Simulation summary

DFT-HSE06 predicts that the Se_Bi^× defect (site 1 of 2) in Pb7Bi4Se13 (space group P-1) (periodic cell with 48 atoms) has a calculated largest Eg near the Fermi energy of 0.318 eV and a calculated ε(lowest unoccupied) − ε(highest occupied) of 0.000 eV. Experiment gives undoped Pb7Bi4Se13 (monoclinic, C2/m) a band gap of 0.29 eV. DFT-HSE06 gives a (001)-oriented film of ScNiAl2 (≈13 Å thick, Al → Zn substitution at the outermost Al sites) a calculated band gap Eg of 0.00 eV. MACE-MPA-0 (machine-learned potential) gives Ir8In (space group I4/mmm) a C44 of 170.1 GPa, a νH of 0.307, a speed of sound (longitudinal, polycrystalline) of 5.069 km s⁻¹, an aggregate shear-wave velocity VS of 2.673 km s⁻¹ and a θD^el of 361.6 K. PET-OMat-S (machine-learned potential) gives Co2Pt3 (space group Fmmm) a G_Hill of 90.91 GPa, a VRH Young's modulus of 233.6 GPa, a νH of 0.285, a speed of sound (longitudinal, polycrystalline) of 4.239 km s⁻¹, an aggregate shear-wave velocity VS of 2.326 km s⁻¹ and a θD^el of 321.1 K. DFT-r2SCAN predicts that the (010) surface of TaMoN (space group Cm) (5.9 Å thick film) (remark: doubtful: the cells may differ in a second way, such as a distortion that only some of them made, so their differences needn't come from the stated change) has a surface formation energy of 2.65 J/m². TASK predicts that Sb substituting for S in BaPdS2 (space group Cmcm) (1 in 16) has a net μ_spin per cell of 0.999 Bohr magnetons and a maximum atom-resolved spin moment of 0.339 Bohr magnetons. HSEsol predicts that the Pb_As defect (site 1 of 2) in Sc4As3Te (space group P63/mmc) (site fraction 1/18) has an electronic density of states near the Fermi level (within about 0.4 eV) of 0.212 states/eV per atom. MS-B86bl gives the V_O^× defect (next to 2 Pt and 1 Sn) in a sheet of SnPtO4 (periodic cell with 36 atoms) a conduction band minimum below the vacuum level of 5.41 eV. r2SCAN+D3(BJ) predicts that the (11-20) surface of InGaPSb (space group P3m1) (4.2 Å film) has a conduction band minimum below the vacuum level of 3.82 eV. MS-PBEl gives the (110) surface of MoCr (space group Pm-3m) (12.7 Å thick film) an electronic density of states near the Fermi level (within about 0.2 eV) of 0.802 states/eV per atom. HSE12s predicts that the (100) surface of VSiSb (space group P4/nmm) (5.3 Å film) has an electron work function of 4.11 eV. SevenNet-l3i5 (machine-learned potential) predicts that the Mg_Ca defect (site 3 of 3) in ordered Sr0.25Ca0.75Cu (space group P3m1) (site fraction 1/12) has a substitutional energy of 0.68 eV. DFT (LDA) gives the Pb_i^× defect in Pb2CdSSe2 (space group I4mm) (30-atom supercell, referenced to the pure elements) (remark: doubtful: it includes the strain energy of another functional's geometry) a defect formation energy of 1.96 eV. DFT-PBEsol predicts that Hf2ZrCoCu2Al3 (space group Amm2) has a cell volume per atom of 15.7 Å^3/atom. rev-vdW-DF2 gives a freestanding sheet of ZrTeSe4 (space group P2/m) (1-layer slab) an ionization potential of 5.87 eV. HSEsol gives the (010) surface of IrSbAs (space group P21/c) (9.5 Å thick film) a calculated band gap Eg of 0.00 eV. Experiment gives bulk IrSbAs (phase not stated) a band gap of 0.4 eV (ceramic, thermal gap, approximate, from data up to 800 K, resistivity vs temperature). DFT-r2SCAN predicts that the Nb_Mo^× defect (site 4 of 4) in NbMo15 (space group Pm-3m) (periodic cell with 32 atoms) has a mean outward NN displacement Δr around the defect of 0.021 Å and a maximum host-atom displacement of 0.024 Å. HISS predicts that the (110) surface of RuFe2Al3 (space group P4/mmm) (8.2 Å film) (remark: doubtful: the cells may be in different spin or electronic states, so their differences needn't come from the stated change) has an electron work function of 4.51 eV. r2SCAN+D4 predicts that the (100) surface of ordered In0.6Ga0.4As0.2Sb0.8 (space group Imm2) (8.9 Å thick film) has a conduction band minimum below the vacuum level of 3.98 eV. DFT-PBEsol predicts that the As_Te defect (site 2 of 2) in Cd7S2Se3Te2 (space group Cm) (site fraction 1/6) (remark: doubtful) has a net μ_spin per cell of 0.111 Bohr magnetons and a maximum atom-resolved spin moment of 0.025 Bohr magnetons. DFT-HSE06 gives the (100) surface of LiFeO3 (space group Pnna) (9.5 Å thick film) (remark: not the ground state; doubtful: it includes the strain energy of another functional's geometry) a surface formation energy of 1.00 J/m². DFT-HSE06 predicts that the Tl_Te^× defect (site 2 of 2) in Tl2Cu2GeTe4 (space group Fmm2) (periodic cell with 36 atoms) (remark: doubtful) has a calculated largest Eg near the Fermi energy of 0.457 eV and a calculated ε(lowest unoccupied) − ε(highest occupied) of 0.000 eV. DFT-PBEsol gives a neutral Co vacancy (13-fold site) in Co3Cu3Al8 (space group P-1) (28-atom cell) (remark: doubtful: it relaxed to a cell whose proportions differ from the given one's by over 8%) an electronic density of states near the Fermi level (within about 0.4 eV) of 0.372 states/eV per atom. SCAN+rVV10 gives the (010) surface of BaCaCdAsBi (space group Cmc21) (9.3 Å thick film) a calculated lowest direct bandgap of 0.200 eV. DFT-r2SCAN gives Sc4Ta2B3C (space group P1) a cell volume per atom of 15.9 Å^3/atom. r2SCAN+rVV10 predicts that the (001) surface of Ti2Rh3 (space group I4/mmm) (22.4 Å thick film) has an electronic density of states near the Fermi level (within about 0.2 eV) of 0.673 states/eV per atom. EAM (force field) predicts that the (11-20) surface of Ta3Cu2Al3 (space group P3m1) (4.4 Å thick film) has a surface formation energy of 1.29 J/m². DFT-PBEsol predicts that the (010) surface of Ca3Ga4Al2 (space group C2/m) (4.4 Å thick film) has a surface formation energy of 0.94 J/m². PET-OMat-S (machine-learned potential) gives the Co_B defect in c-boron arsenide (site fraction 1/27) a substitutional energy of 1.73 eV. DFT-HSE06 predicts that the (11-20) surface of VHfNbC3 (space group P3m1) (4.7 Å thick film) has an electronic density of states near the Fermi level (within about 0.2 eV) of 0.246 states/eV per atom. DFT-PBEsol predicts that the Ta_Sc defect (next to 8 Ag) in Sc5RhAg4 (space group P4/mmm) (site fraction 1/20) has a substitutional energy of 2.06 eV. AM05 predicts that the Sb_Te^× defect in AuSbTe2 (space group Cmmm) (32-atom supercell, referenced to the pure elements) (remark: doubtful: it includes the strain energy of another functional's geometry) has a defect formation energy of -0.10 eV.